Calculated properties

crystal	case	functional	remark	result
diffusion of subsurface B toward the Si-terminated tetragonal WSi2(112) surface	1.2 boron atoms per square nanometer, reaching the best surface site from the best buried site no deeper than 2.15 Å	RPBE + harmonic transition-state theory on rescaled rev-vdW-DF2 geometries and vibrations	not checked against measurements	log10 of the rate constant in s⁻¹ (200 °C) 6.0; log10 of the rate constant in s⁻¹ (300 °C) 7.3; log10 of the rate constant in s⁻¹ (400 °C) 8.2
amorphous Al3O3N	reaction Al-N + H2 → Al-H + H-N of one molecule with one Al-N bond, at one 1.89 Å bond picked as typical, with the attacked Al bonded to 1 O and 3 N, and the leaving N to 4 Al at angles of 82°, 88° and 114° to the bond	transition-state theory on r2SCAN+rVV10	not checked against measurements; a learned potential made the glass; other bonds change too; may be several orders of magnitude too high; the search is unsure in glasses with a metal; rough, as the saddle's unstable mode wasn't resolved; the attacked bond doesn't fully break; no tunnelling or back reaction	log10 of the rate constant in s⁻¹ (once the molecule is beside the bond, 25 °C) 1.0; log10 of the rate per bond in s⁻¹ (in equilibrium with the gas at 1 bar, 25 °C) -43.8
diffusion of F toward the bulk at the Ni/Si-terminated NiSi(111) surface	axes b < a < c, the most weakly bound atom of an adsorbed layer of 10.4 F atoms/nm² (8 per cell), with the others left on the surface, from its most stable site on the surface to that up to 2.15 Å deep	BEEF-vdW + harmonic transition-state theory on rescaled rev-vdW-DF2 geometries and vibrations	not checked against measurements; metastable, as a structure with a displaced host atom lies lower; the saddle leads to a state with another adatom moved	log10 of the rate constant in s⁻¹ (200 °C) -22.6; log10 of the rate constant in s⁻¹ (300 °C) -16.5; log10 of the rate constant in s⁻¹ (400 °C) -12.1
near-surface outward diffusion of atomic O in the Si-terminated ZrSi2(021) slab	axes c < a < b, the most weakly bound atom of an adsorbed layer of 4.9 O atoms/nm² (3 per cell), with the others left on the surface, from its most stable site up to 2.58 Å deep to that on the surface	rev-vdW-DF2 + harmonic transition-state theory	not checked against measurements	log10 of the rate constant in s⁻¹ (200 °C) 5.8; log10 of the rate constant in s⁻¹ (300 °C) 7.1; log10 of the rate constant in s⁻¹ (400 °C) 8.0
non-crystalline In2O3	reaction In-O + NH3 → In-NH2 + H-O of one molecule with one In-O bond, for one 2.24 Å bond chosen as representative, with 6 O around the In under attack and 4 In around the leaving O, at 99°, 100° and 103° to the bond	transition-state theory on r2SCAN+rVV10	not checked against measurements; a learned potential made the glass; other bonds change too; the search is unsure in glasses with a metal; includes the molecule's move from another atom, where it may react more easily; rough, as the saddle's unstable mode wasn't resolved; the attacked bond doesn't fully break; no tunnelling or back reaction	log10 of the rate constant in s⁻¹ (once the molecule is beside the bond, 400 °C) 6.3; log10 of the rate constant in s⁻¹ (once the molecule is beside the bond, 900 °C) 9.2
outward diffusion of O at the Ru(10-10) surface	the most weakly bound atom of an adsorbed layer of 14.4 O atoms/nm² (10 per cell), with the others left on the surface, from its most stable site up to 2.15 Å deep to that on the surface	BEEF-vdW + harmonic transition-state theory on rescaled rev-vdW-DF2 geometries and vibrations	not checked against measurements	log10 of the rate constant in s⁻¹ (200 °C) 6.4; log10 of the rate constant in s⁻¹ (300 °C) 7.6; log10 of the rate constant in s⁻¹ (400 °C) 8.5
outward hopping of atomic F at the Mo(111) facet	most weakly bound atom of a 9.7 atoms/nm² F adlayer (5 per cell), the rest remaining adsorbed, from its most stable site at a depth of 2.15–4.3 Å to its most stable subsurface site within 2.15 Å of the surface	RPBE + harmonic transition-state theory on rescaled rev-vdW-DF2 geometries and vibrations	not checked against measurements; metastable, as a structure with another adatom moved lies lower	log10 of the rate constant in s⁻¹ (200 °C) 10.8; log10 of the rate constant in s⁻¹ (300 °C) 11.2; log10 of the rate constant in s⁻¹ (400 °C) 11.5
amorphous TiO2	reaction Ti-O + CH3OH → Ti-OCH3 + H-O of one molecule with one Ti-O bond, at one 1.96 Å bond picked as typical, with the attacked Ti bonded to 6 O, and the leaving O to 3 Ti at angles of 99° and 102° to the bond	transition-state theory on r2SCAN+rVV10	not checked against measurements; a learned potential made the glass; other bonds change too; may be several orders of magnitude too high; the search is unsure in glasses with a metal; includes the molecule's move from another atom, where it may react more easily; rough, as the saddle's unstable mode wasn't resolved; the attacked bond doesn't fully break; no tunnelling or back reaction	log10 of the rate constant in s⁻¹ (once the molecule is beside the bond, 25 °C) -50.6
non-crystalline GeO2	reaction Ge-O + NH3 → Ge-NH2 + H-O of one molecule with one Ge-O bond, bond length 1.76 Å at the one typical bond chosen, Ge–O bonds of the attacked Ge 1.74, 1.75, 1.76, 1.77 Å, leaving O with 2 Ge neighbours at an angle of 126° to the bond	transition-state theory on r2SCAN+rVV10	not checked against measurements; a learned potential made the glass; other bonds change too; may be several orders of magnitude too high; the highest of 2 saddles; includes the molecule's move from another atom, where it may react more easily; rough, as the saddle's unstable mode wasn't resolved; the attacked bond doesn't fully break; a higher saddle may lie on the way; no tunnelling or back reaction	log10 of the rate constant in s⁻¹ (once the molecule is beside the bond, 25 °C) -17.1
outward migration of nitrogen at the Ir(211) stepped surface	most weakly bound atom of a 5.5 atoms/nm² N adlayer (4 per cell), the rest remaining adsorbed, from its most stable site at a depth of 2.15–4.3 Å to its most stable subsurface site within 2.15 Å of the surface	RPBE + harmonic transition-state theory on rescaled rev-vdW-DF2 geometries and vibrations	not checked against measurements	log10 of the rate constant in s⁻¹ (200 °C) -3.5; log10 of the rate constant in s⁻¹ (300 °C) -0.5; log10 of the rate constant in s⁻¹ (400 °C) 1.5
amorphous Si46N32C26H28 (SiCN:H, [H] = 21 at.%)	reaction Si-H + H2 → Si-H + H2 of one molecule with one Si-H bond, scission of one typical 1.49 Å bond, first shell of attacked Si: 1 H + 1 N + 2 C, of departing H: 1 Si	transition-state theory on r2SCAN+rVV10	not checked against measurements; the glass is a bond-switching model; other bonds change too; this glass's gap and easiest reactions may be those of defects; no tunnelling or back reaction	log10 of the rate constant in s⁻¹ (once the molecule is beside the bond, 400 °C) -5.8; log10 of the rate per bond in s⁻¹ (in equilibrium with the gas at 1 bar, 400 °C) -12.6; log10 of the rate constant in s⁻¹ (once the molecule is beside the bond, 900 °C) 1.5; log10 of the rate per bond in s⁻¹ (in equilibrium with the gas at 1 bar, 900 °C) -4.4
inward diffusion of F at the stepped Rh(211) surface	the most weakly bound atom of an adsorbed layer of 5.6 F atoms/nm² (4 per cell), with the others left on the surface, from its most stable site on the surface to that up to 2.15 Å deep	BEEF-vdW + harmonic transition-state theory on rescaled rev-vdW-DF2 geometries and vibrations	not checked against measurements; the saddle leads to a state with a displaced host atom	log10 of the rate constant in s⁻¹ (200 °C) -32.0; log10 of the rate constant in s⁻¹ (300 °C) -24.2; log10 of the rate constant in s⁻¹ (400 °C) -18.8